Simulation summary

Within HSE06, GaZr2B [No. 166] is found to have a density of states within about 0.4 eV of the Fermi level of 0.406 states/eV per atom.

Neutral interstitial Mg (Mg_i) in ZnRh2Mg2 [No. 127] (40-atom cell) was studied in r2SCAN, where its density of states within about 0.4 eV of the Fermi level equals 0.354 states/eV per atom.